Simulation summary

[r²SCAN] Cd2Zn2Se3Te [Cm, no. 8], (010) facet, 4.2 Å thick film (remark: doubtful: it includes the strain energy of another functional's geometry): surface energy = 0.23 J/m²
[PET-OMAD-S (machine-learned potential)] Mo5As4 [I4/m], (110) surface, 13.5 Å film: surface energy = 1.05 J/m²
[GGA-PBEsol] α-Ti [P63/mmc], (0001) surface, 6.9 Å film: surface energy = 2.19 J/m² [experiment: Ti (P63/mmc): mean surface energy = 1.7 J/m²]
[PET-MAD-S 1.6 (machine-learned potential)] In3P2Sb [Imm2, no. 44], (010) facet, 12.9 Å thick film: surface energy = 0.72 J/m²
[PW91] AuCu3-type ScIn3 [Pm-3m, no. 221], (111) facet, 12.9 Å thick film (remark: doubtful: it includes the strain energy of another functional's geometry): surface energy = 0.52 J/m²
[PET-OMat-S (machine-learned potential)] Ni2ZnCu [Fm-3m, no. 225], (110) facet, 6.0 Å thick film: surface energy = 1.75 J/m²
[GGA-PBEsol] ordered Zr0.5Hf0.5Se2 [I-4m2, no. 119], (100) facet, 7.9 Å thick film: surface energy = 0.39 J/m²
[GGA-PBEsol] RuCoAl4 [R-3m, no. 166], (11-20) facet, 8.1 Å thick film (remark: doubtful: it includes the strain energy of another functional's geometry): surface energy = 1.66 J/m²
[r²SCAN] WMn2B4 [Immm, no. 71], (010) facet, 6.2 Å thick film (remark: doubtful: it includes the strain energy of another functional's geometry): surface energy = 3.02 J/m²
[PET-OMat-S (machine-learned potential)] KO3Br [R3m, no. 160], (11-20) facet, 17.8 Å thick film: surface energy = 0.10 J/m²
[LDA] Au2AgSn [Cmcm, no. 63], (001) facet, 9.8 Å thick film (remark: doubtful: it includes the strain energy of another functional's geometry): surface energy = 0.79 J/m²
[revPBE] Mg2CdO3 [Immm, no. 71], (010) facet, 9.0 Å thick film (remark: doubtful: it includes the strain energy of another functional's geometry): surface energy = 0.58 J/m²
[PET-OMAD-S (machine-learned potential)] ordered MoGe0.5Si1.5 [Amm2, no. 38], (010) facet, 9.1 Å thick film: surface energy = 1.99 J/m²
[GGA-PBE] MnSn2 [I4/mcm], (101) surface, 4.1 Å film (remark: doubtful: it includes the strain energy of another functional's geometry): surface energy = 0.59 J/m²
[LDA] FeB-type TiSi [Pnma, no. 62], (001) facet, 14.9 Å thick film (remark: doubtful: it includes the strain energy of another functional's geometry): surface energy = 2.84 J/m²
[LDA] GaAlAs2 [Pmn21], (100) surface, 8.1 Å film (remark: doubtful: it includes the strain energy of another functional's geometry): surface energy = 0.76 J/m²
[PET-MAD-S 1.6 (machine-learned potential)] osbornite (TiN), (110) facet, 5.9 Å thick film: surface energy = 3.08 J/m²
[PET-OMAD-S (machine-learned potential)] alpha-WO3 [P4/ncc, no. 130], (100) facet, 8.0 Å thick film: surface energy = 0.91 J/m²
[GGA-PBE] MoCrAl [I4mm, no. 107], (110) facet, 4.4 Å thick film (remark: doubtful): surface energy = 2.09 J/m²
[r²SCAN] Ag2CuSn [Pm], (010) surface, 6.9 Å film (remark: doubtful: it includes the strain energy of another functional's geometry): surface energy = 0.71 J/m²
[GGA-PBEsol] IrNi2Au [Pmmm], (110) surface, 4.3 Å film (remark: doubtful: it includes the strain energy of another functional's geometry): surface energy = 1.96 J/m²
[LDA] ordered Mg0.5Zn0.5O [P4/mmm, no. 123], (110) facet, 12.6 Å thick film: surface energy = 1.01 J/m²
[PBE+D3] wurtzite CdO, (11-20) facet, 3.6 Å thick film (remark: doubtful: it includes the strain energy of another functional's geometry): surface energy = 0.93 J/m² [experiment: CdO (Fm-3m): mean surface energy = 0.5 J/m² (rough surface enthalpy from heat of dissolution of powder, heat of solution calorimetry)]
[SevenNet-l3i5 (machine-learned potential)] MnP-type WP, (001) facet, 12.5 Å thick film: surface energy = 1.68 J/m²
[GGA-PBEsol] zinc-blende AlAs, (110) facet, 10.0 Å thick film: surface energy = 0.82 J/m²
[LDA] Zr2IrAuSn2 [R3m], (11-20) surface, 4.5 Å film: surface energy = 1.91 J/m²
[PBE+D3(BJ)] RbLiO [P63/mmc], (11-20) surface, 6.8 Å film (remark: doubtful: it includes the strain energy of another functional's geometry): surface energy = 0.69 J/m²
[LDA] YCuTe2 [P3m1, no. 156], (11-20) facet, 4.3 Å thick film (remark: doubtful: it includes the strain energy of another functional's geometry): surface energy = 0.61 J/m²
[GGA-PBE] CsLiCrO4 [F-43m, no. 216], (110) facet, 8.7 Å thick film (remark: doubtful): surface energy = 0.30 J/m²
[SevenNet-0 (machine-learned potential)] VW3Si8 [Immm, no. 71], (010) facet, 7.9 Å thick film: surface energy = 1.16 J/m²
[GGA-PBEsol] ordered Hf0.5Ti0.5Si [P21/m, no. 11], (010) facet, 3.7 Å thick film (remark: doubtful: it includes the strain energy of another functional's geometry): surface energy = 2.15 J/m²
[SevenNet-0 (machine-learned potential)] InTaS2Se2 [P21/c, no. 14], (001) facet, 6.3 Å thick film: surface energy = 0.01 J/m²